rhombohedral InGeS (R-3m, #166) / r2SCAN+rVV10 / atomic volume 25 Å3/atom
MAX-phase Mn2GaC / r2SCAN meta-GGA / atomic volume 11 Å3/atom
YPtGe2 (Immm) / r2SCAN meta-GGA / atomic volume 19 Å3/atom
monoclinic Na2Er2B2SeO10 (P21/c, #14) / r2SCAN meta-GGA / atomic volume 11 Å3/atom
Ti2Si (I4/mcm) / r2SCAN meta-GGA / atomic volume 15 Å3/atom
Pb2TiO4 (P42/mbc) / r2SCAN meta-GGA / atomic volume 16 Å3/atom
monoclinic SrCu3As2 (C2/m, #12) / r2SCAN meta-GGA / atomic volume 18 Å3/atom
tetragonal Ti5Zn2Al (P4/mmm, #123) / r2SCAN meta-GGA / atomic volume 16 Å3/atom